Na4FePtO6 (space group C2), at T = 600 K | r²SCAN+U | phonon thermal conductivity (κph) 2.6 W/mK | isotopically pure lattice thermal conductivity 2.6 W/mK | κL at 100 nm grain size 2.2 W/mK | lattice thermal diffusivity 0.74 mm²/s | isochoric heat capacity per unit volume 3.54 MJ/(m³ K) | heat-capacity-weighted relative anharmonic linewidth (% of phonon frequency) 4.8
BaSrMgP2 (space group Cmc21) | HSE06+SOC | intrinsic σ/τ along the a axis at 900 K 0.00044 ×10¹⁸ per Ω m s | b-axis electrical conductivity per relaxation time σ/τ of the undoped material at 900 K 0.00011 ×10¹⁸ per Ω m s | intrinsic c-axis conductivity per unit relaxation time (σc/τ) at T = 900 K 0.00019 ×10¹⁸ per Ω m s